Computed values

Formula & Case & Theory & Remark & Nearest-neighbor distance of Ta [Å] \\
\hline
interstitial Ta solute atom in hydrogen-containing amorphous silicon nitride (SiN:H, 20% H) & charge +3 e, most stable site in each amorphous cell, cell-averaged & DFT-r2SCAN & this method missed its lab check; the glass is a bond-switching model & 1.88 \\
an extra Ta atom in hydrogenated amorphous silicon carbonitride (SiCN:H) with 39% H & charge +1, mean over cells' lowest sites & DFT-r2SCAN & this method missed its lab check; the glass is a bond-switching model & 1.82 \\